adsorbate-free Cu(111), surface Cu atom (bonded to H and 9 Cu, and to Sb of the adsorbate; 0.1 Å above the adsorbate-free surface's top heavy atom; one of 2 alike) beside reacted SbH3 (split into H2Sb (on Cu) and H (on Cu)), coverage 1.14 per nm² by RPBE ΔSCF on r²SCAN+rVV10 geometries (remark: its lab check passed, but had no case like this; other products may be lower) → core-level Cu 2p3/2 binding energy (from the Fermi level, calibrated to one measured line) 932.99 eV, core-level Cu 2p3/2 binding-energy shift (relative to the substrate's own line) 0.18 eV